compound	space group	case	functional	result
CuAgGaBO4	I-4	-	DFT-r2SCAN	volumetric mass density 6.273 g/cm3; nearest-neighbor distance averaged over all atoms 1.725 angstrom; length of lattice vector a 4.776 angstrom; c-axis length 7.333 angstrom; ⟨dNN⟩ (Cu site, 4-fold coordination) 2.145 angstrom
Ni8N	Fm-3m	+1% uniaxial strain parallel to [001]	DFT-PBEsol	volumetric mass density 8.880 g/cm3; nearest-neighbor distance averaged over all atoms 1.983 angstrom; shortest bond length from N to its first coordination sphere 1.830 angstrom; longest center-to-vertex distance in the N coordination polyhedron 1.839 angstrom; mean ε_trans -0.370 %
ScFeAl2	Cmcm	alternating spin-up and spin-down (100) planes	DFT-PBEsol	volumetric mass density 4.106 g/cm3; nearest-neighbor distance averaged over all atoms 2.495 angstrom
Hf4CN3	Cmmm	-	DFT-r2SCAN	volumetric mass density 13.60 g/cm3; nearest-neighbor distance averaged over all atoms 2.260 angstrom; length of lattice vector a 6.430 angstrom; unit cell dimension b 9.083 angstrom; c-axis length 3.212 angstrom; ⟨dNN⟩ (Hf site, 6-fold coordination) 2.272 angstrom